Crystal & Space group & System & Functional & Remark & Single-band carrier concentration at 295 K from the absolute value of the mean R_H [×10²² cm⁻³] & Hall mobility at 295 K divided by the mean free path in nm [cm²/(V s)] \\
\hline
NiBi3 & Pnma & r2SCAN structure, axes b < a < c & r2SCAN + Boltzmann transport with a constant mean free path & this method missed its lab check; without dispersion, so weakly bound layers or chains may lie too far apart; so anisotropic that a polycrystal's value can lie far from the mean & 1.51 & 1.78 \\
cubic Laves phase YRh2 & - & r2SCAN-optimized geometry & PBEsol + Boltzmann transport with a constant mean free path & the same calculation in r2SCAN missed its lab check & 2.37 & 1.58 \\